Calculated properties

At the DFT (PBE) level, a (11-20) slab of Ta2AsP (P-6m2, #187) (film 6.7 angstroms in thickness) shows a calculated electronic band gap of 0.00 eV.
According to HSE06@PBE, a (110) film of lead selenide (PbSe) (thickness of about 9 Å, with substitution of the outermost Pb by Ge) has a calculated electronic band gap of 1.13 eV.